Simulation summary

With GGA-PBEsol, we obtain for Rh_2 on clean Si(100)-p(2×2) with buckled dimers (energetically lowest form found, including reactive binding to the surface) (remark: the same calculation in r2SCAN+rVV10 missed its lab check; it reacts with the surface, and a lower structure may well be missing) an energy per atom relative to the bulk metal of 0.20 eV and an Eb = (E_slab + n E_atom − E_cluster/slab)/n of 6.48 eV.
With r2SCAN+rVV10, we obtain for the band of the bend of CH bonded to two C and Hf (mixed with the C-C stretch of CH bonded to two C and Hf; the highest in wavenumber of 5 such; 2 modes per cell) at the reacting site before the step O-H* + O-Hf(C5H5)(NMe2)2* → (O)2Hf(C5H5)(NMe2)* + HNMe2 (earlier: HfCp(NMe2)3 binds at O-H and loses NMe2 as HNMe2) on amorphous SiO2 surface carrying 4.1 × 10¹⁴ OH/cm² (lateral cell size 1.5 nm²) (remark: such values missed their lab check in r2SCAN+rVV10; one small patch, and a learned potential made the glass) a harmonic band position averaged over modes with intensities as weights of 1465 cm⁻¹ and a harmonic band position after H → D exchange of 1351 cm⁻¹.
Calculations on the gas-phase oxidative addition of SiH4 to RhCl(PF3) to form RhH(SiH3)Cl(PF3) with PW6B95-D3(BJ) on a saddle from the learned potential OrbMol-v2 (remark: not checked against measurements; DFT didn't confirm this saddle) yield a relative electronic energy of the singlet TS for step 2 of 2 (separated reactants taken as zero) of -71.2 kJ mol⁻¹.
With HSE06 (relaxed in HSE06), we obtain for nitrogen incorporated in place of oxygen in an amorphous oxide of In, Ga and Zn in the atomic ratio 5:1:3 (O site coordinated by one Ga (1.92 Å), one Zn (2.14 Å) and two In (2.26, 2.28 Å) in the pristine host) (remark: a learned potential made the glass; not checked against measurements, and a related check on crystals missed; the RPA puts such levels lower in energy; one site in one model) a transition level ε(+/-) measured down from the CBM of 0.66 eV.
Calculations on the gas-phase reaction Hf(OMe)3(OiPr) → Hf(OMe)2(OiPr) + OMe with a collision-limit estimate on r2SCAN-D4//PBE0-D3(BJ) (remark: not checked against measurements) yield a log10 of an upper bound on the high-pressure rate constant in s⁻¹ at 200 °C of -30.7, a log10 of an upper bound on the high-pressure rate constant in s⁻¹ at 300 °C of -21.8 and a log10 of an upper bound on the high-pressure rate constant in s⁻¹ at 400 °C of -15.5.
Calculations on the reaction N-H* + Mo(NtBu)2(NMe2)2 → N-Mo(NtBu)2(NMe2)* + HNMe2 (first ligand exchange) on β-Si3N4(0001) surface with 6.0 NH2/nm² and 6.0 NH/nm² (1.50 nm² slab cell) with rev-vdW-DF2//r2SCAN+rVV10 (remark: r2SCAN+rVV10 missed its lab check on barriers) yield an Ea (relative to the adsorbed state) of 0.94 eV, a ΔETS with reactants at infinite separation as reference of 0.29 eV and an activation energy of the reverse reaction starting from the adsorbed products of 0.55 eV.
With ωB97M-V//ωB97X-D3(BJ), we obtain for the gas-phase dissociative electron attachment e⁻ + MeSH → CH3 + SH⁻ (parent molecule: methanethiol) (remark: not checked against measurements) a thermochemical reaction threshold ΔE(0 K) of 0.90 eV.
Calculations on the reaction SiBrI(g) + e⁻ → SiI(g) + Br⁻(g) with ωB97M-V//ωB97X-D3(BJ) (remark: not checked against measurements) yield a thermochemical reaction threshold ΔE(0 K) of 0.39 eV.
With r²SCAN, we obtain for the Σ57 (558)[1-10] symmetric tilt grain boundary in bcc Ta (remark: this method missed its lab check; may depend on the cell's size) a grain boundary formation energy of 1.055 J m-2 and an areal excess volume of 0.06 Å.
Calculations on CoCp(CO)2 adsorbed on bare monoclinic ZrO2(-111) (non-dissociative adsorption, θ = 0.75 nm⁻²) with rev-vdW-DF2//r2SCAN+rVV10 (remark: not checked against measurements) yield an electronic adsorption energy ΔE_ads, exothermic negative of -1.13 eV.
Calculations on a Cr atom occupying an Al lattice site in Al3Sc in Pm-3m, No. 221 with GGA-PBEsol (remark: not checked against measurements) yield a formation energy above that of the most favorable Cr site, at the Al-rich extreme where the formation energy of a native defect falls to zero of 1.53 eV, a formation energy above that of the most favorable Cr site, at the Sc-rich extreme where the formation energy of a native defect falls to zero of 0.00 eV and an E_f − E_f,min for Cr sites at mid-range chemical potentials of 0.00 eV.
With GGA-PBEsol, we obtain for sigma-5 (310)[001] symmetric tilt grain boundary in fcc Rh with Al impurity (solute concentration at the boundary of 1 atom/0.91 nm²) (remark: the same calculation in r2SCAN missed its lab check) a ΔE_seg for the most stable segregation site, bulk Rh substitutional reference (negative = attractive) of -0.21 eV.
With harmonic transition-state theory on r2SCAN+rVV10//rev-vdW-DF2, we obtain for CHCHCHCHCHO* + O* → CHCHCHCCHO* + OH* on Cu(111) (remark: the same calculation in rev-vdW-DF2 missed its lab check on barriers) a common logarithm of the rate constant of the forward reaction in s⁻¹ per site, at 200 °C and unit coverages of 2.1, a common logarithm of the rate constant of the forward reaction in s⁻¹ per site, at 300 °C and unit coverages of 4.1, a common logarithm of the rate constant of the forward reaction in s⁻¹ per site, at 400 °C and unit coverages of 5.5 and a log10 of the reverse rate coefficient in s⁻¹ per surface site at 300 °C, for unit coverages of the reacting species of 3.6.
With dielectric-dependent r2SCAN hybrid on r2SCAN geometries, we obtain for the basal Shockley partial with an angle of 90° between its Burgers vector and line direction in SiC in P63mc, No. 186 (4H polytype, Burgers vector 1/3⟨1-100⟩, line along ⟨11-20⟩, glide plane (0001), core structure: glide set, with the double-period reconstruction, dipole array with cores 19 Å apart) (remark: the same calculation in HSE06 missed its lab check) an E_HOMO − E_VBM(bulk) over both dislocation cores, with bulk Eg = 3.51 eV of 0.51 eV and a lowest empty electronic level of the two cores, referenced to the bulk Ev (Eg,bulk = 3.51 eV) of 3.28 eV.
Calculations on the isolated neutral Cr–Mn diatomic system (energy: CM frame, scattering: classical, potential: repulsive part, state: lowest found) with scalar-relativistic MP2 (remark: not checked against measurements; less sure, as one determinant describes the pair poorly; far from CCSD(T), as second order isn't enough) yield a σm at 100 eV of 2.77 Å², a σm at 300 eV of 1.77 Å², a σm at 1000 eV of 0.993 Å² and a σm at 3000 eV of 0.511 Å².
With ωB97X-D3(BJ), we obtain for gaseous Rh(OMe)2 (name: dimethoxorhodium) a ZPE correction of 2.210 eV.
With r2SCAN + a Boltzmann size-effect model, we obtain for theta-CuGa2 ((100)-oriented single crystal, current direction [010], completely diffuse boundary scattering at the surfaces) (remark: not checked against measurements; its bulk resistivity comes from a calculation that missed its lab check) a 295 K resistivity of a 5 nm-thick film of 13.1 μΩ-cm, a 295 K resistivity of a 10 nm-thick film of 9.79 μΩ-cm and a 295 K resistivity of a 20 nm-thick film of 8.04 μΩ-cm.
Calculations on a Ru atom occupying a Hf lattice site in baddeleyite-type HfO2 (spin state with total moment 3 μB for defect charge +1 and 2 μB for defect charge 0) with r²SCAN (remark: such barriers missed their lab check, and real ones can be far lower) yield an electron capture barrier from Marcus theory (initial charge state +1) of 2.20 eV.
Calculations on Cl* + H2O* → OH* + HCl* on Al-terminated Al3Ta(110) with RPBE//rev-vdW-DF2 (remark: a lower minimum lies just before the saddle) yield an ETS − EIS, with the reactants adsorbed separately as the initial state of 0.57 eV.
With r2SCAN+rVV10, we obtain for the reaction La-O + HF → La-F + H-O of one molecule with one La-O bond in a-La2Si2O7 (for one 2.38 Å bond chosen for a low-energy transition state, attacked La bonded to 6 O, leaving O bonded to 1 Si and 2 La at 105° and 138° to that bond) (remark: a learned potential made the glass; the molecule falls apart with no barrier; the attacked bond doesn't fully break) a calculated supercell band gap at Γ in the product state of 4.67 eV.
With r2SCAN+rVV10, we obtain for B3-type GaN:Ge with cation-site occupancies of 12.5% Ge and 4.17% compensating vacancies (fully relaxed Ga40Ge6N48 supercell, one special quasi-random structure) a unit-cell volume per cation site of 22.48 Å^3.
With DD-RSH-CAM, we obtain for a Fe atom occupying a Ga lattice site in 3C-GaP (remark: this method missed its lab check) a highest stable charge q of 0.00 e and a lower limit of the stable charge states of -1 e.
With HSE06 on r2SCAN+rVV10 geometries, we obtain for the polar Pca2₁ phase of Hf0.5Zr0.5O2 with 12.5 cat.% Gd and 12.5 cat.% Ta (zero external stress, single Hf12Zr12Gd4Ta4O64 SQS cell, concerted ferroelectric switching via tetragonal geometry) (remark: not checked against measurements) a polarisation switching barrier of 31.4 meV per formula unit.
Calculations on the reaction Ge2H6(g) → GeH3* + GeH3* (dissociative adsorption) at two bonded surface atoms (bare Ge and bare Ge) on otherwise H-terminated Ge(110) (1.36 nm² slab cell) with RPBE//r2SCAN+rVV10 (remark: r2SCAN+rVV10 missed its lab check on barriers) yield an Ea (relative to the adsorbed state) of 0.90 eV, a ΔETS with reactants at infinite separation as reference of 1.11 eV and an overall kinetic barrier (largest cumulative energy climb between any state and a later one) of 1.11 eV.
Calculations on the isolated neutral Ti–W diatomic system (interaction energy as a fraction of the bare internuclear repulsion, lowest state identified) with scalar-relativistic r2SCAN (remark: not checked against measurements) yield an interatomic screening function at 0.7 Å separation of 0.0191, an interatomic screening function at 0.8 Å separation of 0.0125 and an interatomic screening function at 0.9 Å separation of 0.00814.
With LC-ωPBE + transition-state theory with a kT/h prefactor, we obtain for a Si dangling bond (backed by three C) near the interface of nitrided SiO2 on the polar faces of 4H-SiC (0.7 Å into the 4H-SiC from interface 1, the Si face, (0001), of 4H-SiC against nitrided SiO2, total charge 0, reaction: Si• + HF → Si-F + H) (remark: one path at one site in one model; the reactants have a lower arrangement; not checked against measurements) a base-10 logarithm of the zero-point-corrected forward rate in s⁻¹ at 125 °C of 2.8 and a base-10 logarithm of the zero-point-corrected forward rate in s⁻¹ at 400 °C of 7.2.
With ωB97M-V//ωB97X-D3(BJ), we obtain for the H-loss channel forming CoCl⁻ in DEA to gaseous CoHCl (remark: not checked against measurements) a thermochemical reaction threshold ΔE(0 K) of 1.24 eV.
Calculations on a Ga atom (neighbours O at 1.86, 1.88 and 1.94 Å; nearest metal Zn at 3.17 Å; 1.72 Å from the defect) with the most spin in its sphere at an O vacancy (charge +1; the missing O was bonded to 2 Ga and 2 Zn; nearest metals Ga at 1.7 Å, Zn at 2.4 Å, Zn at 2.7 Å, Ga at 2.9 Å and Zn at 3.3 Å) in gallium zinc oxide (amorphous, 1 Ga per 2 Zn) with HSE06 on r2SCAN geometries (remark: not checked against measurements; a learned potential made the glass; it may ionize in a larger cell; this method's Ga and In couplings were 30 to 70% too small in two measured radicals; the isotropic part lacks core polarization; this form is never the stable one in HSE06) yield a Fermi contact term of the ⁶⁹Ga nucleus of 3778 MHz, a smallest-magnitude principal value of the ⁶⁹Ga hyperfine tensor of 3701 MHz, a ⁶⁹Ga hyperfine coupling Ayy (intermediate-magnitude principal value) of 3702 MHz and a ⁶⁹Ga HFC tensor principal value of greatest magnitude of 3931 MHz.
Calculations on a shorted capacitor of polar (Pca21) Hf0.5Zr0.5O2 (111) between Ag(111) electrodes (6 cation planes thick, ordered alloy, fcc Ag strained to fit the film, abrupt single-domain model, polarization counted from cubic fluorite) with r2SCAN+rVV10 (remark: the same calculation in HSE06 missed its lab check; the electrode is strained by up to 6.6%; an electrode reconstructed) yield an n-type SBH (polarization away from the interface) of 1.65 eV, a conduction-band offset from the electrode Fermi level (P toward the interface) of 0.97 eV, a hole barrier Φh at the interface with negative bound polarization charge of 2.93 eV and a depth of the valence-band maximum below the electrode Fermi level (P toward the interface) of 3.61 eV.
With transition-state theory on RPBE, we obtain for one Ru ad-atom on Ru(0001), θ_N = 1/4 (remark: not checked against measurements; functionals disagree on its spin; the added element's arrangement is assumed; the prefactor is assumed, and may be tenfold off) a k_hop per path along the easiest direction (T = 25 °C) of 2.5e+08 s⁻¹, a k_hop per path along the easiest direction (T = 100 °C) of 2.4e+09 s⁻¹, a k_hop per path along the easiest direction (T = 250 °C) of 3.4e+10 s⁻¹ and a k_hop per path along the easiest direction (T = 400 °C) of 1.6e+11 s⁻¹.
Calculations on gaseous RuBr(CO)4 (name: bromotetracarbonylruthenium) with r2SCAN-D4//ωB97X-D3(BJ) (remark: not checked against measurements) yield a first vertical ionization energy of 7.90 eV, an adiabatic ionization potential of 7.70 eV, a vertical electron affinity of 2.25 eV, an electron affinity E(optimized neutral) − E(optimized anion) of 2.91 eV and an anion vertical electron detachment energy (VEDE) of 3.74 eV.
Calculations on the reaction AlBr2* + F* → Al vacancy + AlFBr2(g) at a top Al atom (originally bonded to 2 O and 2 F) on amorphous Al2O3 with 7.2 F/nm² (lateral cell area of 1.11 nm²) with HSE06-D3(BJ)//r2SCAN+rVV10 (remark: not checked against measurements; a state may be metastable; one patch of a glass that a learned potential made; the surface is metastable, as it has a lower form) yield a desorption energy (E_des) of the etch product of 3.22 eV.